{"compound": "wurtzite GaN with 8.33% In on the cation sublattice", "system": "(0001) film, εxx = εyy = -1%, single SQS cell (Ga44In4N48), single ferroelectric domain", "method": "PBEsol", "remark": "the same calculation in r2SCAN+rVV10 missed its lab check", "piezoelectric strain coefficient d33,f of a clamped thin film, normal to the film plane [pm/V]": 1.79}
{"compound": "wurtzite AlN with 8.33% Y on the cation sublattice", "system": "(0001) film, εxx = εyy = -2%, single SQS cell (Al44Y4N48), single ferroelectric domain", "method": "LDA", "remark": "the same calculation in r2SCAN+rVV10 missed its lab check", "piezoelectric strain coefficient d33,f of a clamped thin film, normal to the film plane [pm/V]": 3.99}